Computed values

According to DFT (r2SCAN), SrMgSbF in P4/nmm, #129 has a heat of formation of -2.2 eV atom⁻¹.
According to DFT (r2SCAN), Lu₂MgO₄ in Fd-3m, #227 has a shear modulus G of 73 GPa and a modulus of elasticity in tension of 186 GPa.
At the hybrid DFT (HSE06) level, CaNdAlO4 in P4/nmm shows a mass per unit volume of 5.54 g cm⁻³ and an E_hull (compound itself excluded from the hull) of 12 meV atom⁻¹. Experiment gives CaNdAlO4 (K2NiF4 type, I4/mmm) a density of 5.52 g/cm³.
According to r2SCAN+rVV10, spinel CuIr₂S₄(111) has a work function of 5.0 eV.